VCrFeGa (F-43m) by r2SCAN -> magnetic moment 0.92 μ_B/atom
CaNi2Ga2 (I4/mmm) by r2SCAN -> antiferromagnetic transition temperature 65 K, magnetic ordering temperature in the mean-field approximation 79 K, Θ_CW 74 K
bilayer with WTe2 on top of PbI2 by HSE06 with a spin-orbit shift -> calculated bandgap of the bottom layer 2.450 eV, calculated bandgap of the top layer 1.139 eV
Rb2CePuSe4 (P2/m) by r²SCAN+rVV10 -> conduction-band density-of-states effective mass 7.5 m_0, N_C (300 K) 5.1e+20 cm^-3, energy of the next same-spin conduction band above the lowest conduction band 0.00 eV, opposite-spin CB edge relative to the overall CB minimum 0.90 eV, hole density-of-states effective mass 16 m_0, valence band effective density of states N_v at 300 K 1.6e+21 cm^-3
Ni2Pd5Au2 (P-1) by r2SCAN -> electric field gradient asymmetry η at the nickel nucleus 0.72, electric field gradient (EFG) V_zz at gold nuclei 4.21 ×10²¹ V/m², electric field gradient asymmetry η at the gold nucleus 0.76
AuGaCr4S8 (F-43m) by r²SCAN + SOC -> orbital contribution to the Cr magnetic moment with spins oriented along the c axis -0.019 Bohr magnetons
Ag3Au3Al2 (P-62m), 197Au Mössbauer spectrum by r2SCAN -> Mössbauer quadrupole splitting of gold -1.24 mm/s, electric field gradient (EFG) V_zz at gold nuclei -10.8 ×10²¹ V/m², electric field gradient asymmetry η at the gold nucleus 0.72
beta-bismuth niobate, Nb_Bi, site 2i at 0.22 0.17 0.13 by r²SCAN with HSE06 band edges -> ZPL energy for hole capture by the +1 charge state 3.24 eV, Franck-Condon shift d_FC for capture of a hole by a center of charge +1 0.60 eV, ⟨ħω⟩ (h⁺ capture, initial q = +1) 67 meV, classical hole capture barrier from the configuration coordinate diagram (initial charge +1) 2.93 eV, luminescence peak if a centre of charge +1 captures a hole radiatively 2.64 eV, emission bandwidth at 300 K for hole capture by a center of charge +1 0.51 eV
CaSb2Te4 (R-3m), electron transport by HSE06 + SOC -> peak thermoelectric power factor per relaxation time at 900 K for a thermopower magnitude of 100 μV/K or more 18 ×10¹⁰ W/(m K² s)
Ba2AuS (Pmmn) by r²SCAN+rVV10 -> electric field gradient (EFG) V_zz at gold nuclei 11.1 ×10²¹ V/m², electric field gradient asymmetry η at the gold nucleus 0.51, magnitude of e²qQ/h at the Au site 147 MHz, highest NQR transition frequency for Au 76.7 MHz
ordered BeTe0.75Se0.25 (P-4m2) by r2SCAN -> highest linear electro-optical (Pockels) coefficient 0.32 pm/V, maximum electro-optic figure of merit n³r 5.35 pm/V, maximum n³r/ε with ε along the applied field 0.65 pm/V
Ba2ZnN2 (I4/mmm), O_N, in the growth that favours it most by r²SCAN with HSE06 band edges (remark: further charges may be stable) -> defect formation energy at mid-gap 0.28 eV